Simulation summary

At the ωB97X-D3(BJ) level, gaseous WF5(NiPr2)⁺ (doublet, cation of: (diisopropylamido)pentafluorotungsten) (remark: the ion is at best metastable) shows a Hirshfeld charge of the tungsten atom of 1.04 e, an algebraically smallest Hirshfeld charge of an individual fluorine atom of -0.11 e, a maximum Hirshfeld partial charge among the F atoms of -0.10 e, a summed Hirshfeld atomic charges of the diisopropylamido ligand of 0.52 e, a Hirshfeld spin on W of 0.03 and a lowest Hirshfeld atomic spin density among the F atoms of 0.00.